Formula & Space group & Case & Method & Computed energy gap [eV] \\
\hline
trigonal strontium magnesium zinc fluoride SrMgZnF$_{6}$ & P312 & -1% isotropic strain within the (0001) plane & DSH & 11.9 \\
monoclinic C$_{8}$H$_{2}$Cl$_{4}$O$_{4}$ & C2/m & 4.5 GPa & DD-RSH-CAM & 5.6 \\
hexagonal In-Sn-Cu compound InSnCu$_{2}$ & P$\bar{6}$m2 & - & BEEF-vdW & 0.0 \\
tetragonal palladium gallium phosphide Pd$_{5}$GaP & P4/mmm & - & DFT-r2SCAN & 0.0 \\
2H-molybdenum disulphide & - & 2 GPa & HSEsol & 1.3 \\
Ge2HfSe2Te2 & C2/m & - & rev-vdW-DF2 & 0.0 \\
ScAgSe2 & C2/m & - & evGW@r2SCAN & 2.9 \\
monoclinic Al$_{4}$AsP$_{3}$S$_{8}$Se$_{8}$ & C2 & - & DFT-HSE06 & 2.5 \\
orthorhombic rubidium silver zirconium selenide Rb$_{2}$Ag$_{2}$ZrSe$_{4}$ & C222 & 4 GPa & DFT-r2SCAN & 2.0 \\
rhombohedral Ta-Ti-Co-Cu compound TaTiCo$_{3}$Cu & R3m & - & HISS+SOC & 0.0 \\
orthorhombic Ca$_{4}$Ir$_{2}$PdPtN$_{4}$ & Fmmm & - & TPSS & 0.0 \\
cubic carbon ditelluride (CTe$_{2}$) & Pa$\bar{3}$ & - & r2SCAN+rVV10 & 1.4 \\